compound & space group & method & mean interlayer distance [Å] \\
\hline
W2S3Se & P21/m & PBE+D3(BJ) & 6.173 \\
HfVSe2Te2 & Pm & PBE+D3(BJ) & 6.287 \\
monoclinic FeS2Te2V & Cm & PBE+D3(BJ) & 5.997 \\
monoclinic MoTe2 & P2_1/m & PBE+D3(BJ) & 6.621 \\